Calculated properties

CaCdZn5Se7 (space group R3m) by HSE06 hybrid DFT => computed min. direct gap 2.141 eV, direction-averaged hole mass m_h (harmonic mean) 0.492 mₑ